r2SCAN meta-GGA run on orthorhombic perovskite LaInO3 finished: density = 7.12 g/cm³, energy above competing phases = -31 meV/atom, cohesive energy = 5.76 eV/atom
r2SCAN meta-GGA run on tetragonal LaMg8Al4 (space group I4/mmm) finished: density = 2.62 g/cm³, energy above competing phases = 28 meV/atom, cohesive energy = 2.58 eV/atom, states at Fermi level = 0.38 per eV per atom
HSE06 hybrid DFT run on rhombohedral Sc2SiTe (space group R-3m) finished: density = 4.44 g/cm³, energy above competing phases = 42 meV/atom
r2SCAN meta-GGA run on orthorhombic Sc3Co4P4 (space group Immm) finished: density = 5.71 g/cm³, energy above competing phases = 34 meV/atom, cohesive energy = 5.11 eV/atom, states at Fermi level = 0.37 per eV per atom
r2SCAN meta-GGA run on Ga6MoO12 (space group R-3) finished: density = 6.23 g/cm³, energy above competing phases = 109 meV/atom, cohesive energy = 4.96 eV/atom
r2SCAN meta-GGA run on tetragonal Lu5Ni2Sn (space group I4/mcm), nonmagnetic calculation finished: density = 10.21 g/cm³, cohesive energy = 4.75 eV/atom, states at Fermi level = 0.767 per eV per atom
r2SCAN meta-GGA run on tetragonal TiSnO4 (space group I4_1/amd) finished: density = 5.21 g/cm³, energy above competing phases = 416 meV/atom, cohesive energy = 5.40 eV/atom
r2SCAN meta-GGA run on VF3 (space group R-3c) finished: density = 3.58 g/cm³, energy above competing phases = -122 meV/atom, cohesive energy = 5.11 eV/atom [measured: density = 3.46 g/cm³ (rhombohedral, X-ray), cohesive energy = 5.09 eV per atom (heats of formation)]
r2SCAN+U run on SrLaMnNbO6 (space group Pc) finished: density = 5.90 g/cm³, energy above competing phases = -18 meV/atom
r2SCAN meta-GGA run on ScPd2Al3 (space group P6/mmm) finished: density = 5.65 g/cm³, energy above competing phases = 47 meV/atom, cohesive energy = 4.64 eV/atom, states at Fermi level = 0.38 per eV per atom
r2SCAN+rVV10 run on cubic Ba3BiO (space group Pm-3m) finished: density = 6.67 g/cm³, energy above competing phases = 25 meV/atom, cohesive energy = 4.17 eV/atom, states at Fermi level = 0.53 per eV per atom
r2SCAN meta-GGA run on orthorhombic Sr2Cu2O5 (space group Pbam) finished: density = 5.75 g/cm³, energy above competing phases = 53 meV/atom, cohesive energy = 4.59 eV/atom, states at Fermi level = 0.26 per eV per atom